Crystal; Space group; Case; Theory; Remark; Result
pseudobrookite-type Sc2TiO5; -; -; GGA-PBEsol; -; mean electron mass 2.97 electron masses
Sr2ZrMnO6; Fm-3m; K substituting for Sr, 1 in 8; r²SCAN; not the ground state; "net spin moment of the cell 12.99 μB; largest spin moment on one atom 2.580 μB"
La2Pt2In; P4/mbm; Ga substituting for In, 1 in 6; GGA-PBEsol; -; density of states within about 0.4 eV of the Fermi level 0.620 states/eV per atom
tetragonal CeC2; I4/mmm; (110) surface, 15.7 Å film; HSE; -; density of states within about 0.2 eV of the Fermi level 0.612 states/eV per atom
La3Au4Sn2; C2/m; (010) surface, 4.7 Å film; PET-OMat-S (machine-learned potential); -; surface energy 0.85 J/m²
PdNb2Se6; C2/m; neutral Se vacancy (site 3 of 3), 27-atom cell; TASK; -; density of states within about 0.4 eV of the Fermi level 0.280 states/eV per atom
(010) NaAlSe2 surface; C2/c; 13.2 Å thick; GGA-PBEsol; -; surface energy 0.15 J/m²
(100) Ru2AlP surface; Cmcm; 7.7 Å thick; r²SCAN+rVV10; -; work function 4.38 eV